First-principles data

[HISS+SOC] Lu₂AsTe (P6₃/mmc): average DOS within approximately ±0.4 eV of the Fermi level = 0.331 states/eV per atom
[DFT-PBEsol] HfWO4 (P4/nmm), +2% biaxial strain in the (001) plane: average DOS within approximately ±0.4 eV of the Fermi level = 0.651 states/eV per atom, E(ε) − E(0) = 15.97 meV per atom, direction-averaged in-plane stress σip (positive for tension) = 12.97 GPa